Task: estimate the r²SCAN result for interstitial B at the coincidence interface of Si-terminated CoSi2(111) with Ta-terminated WC-type TaN(0001) (most stable interstitial site, one solute atom per 0.86 nm², matched at 7:12 surface cells, rotated by 10.9°, TaN strained by -2.2% and -2.2%) (remark: not checked against measurements; an idealized interface, with no sites tried inside the TaN).
Answer: ΔE_seg (bulk interstitial reference in CoSi₂, negative = segregation favored) -2.63 eV

Q: What does RPBE give for the O interstitial at the CoSi₂(111)/3C-SiC(111) coincidence interface with both sides Si-terminated (one solute per 1.10 nm² of interface, lattice-matched at 9:13 surface cells with a 13.9° twist, mismatch strain of 1.5% and 1.5% taken up by SiC) (remark: not checked against measurements; an idealized interface, with no sites tried inside the SiC)?
A: The segregation energy of the most favorable segregation site, with respect to an interstitial site in bulk CoSi₂ (negative for binding) is -1.71 eV.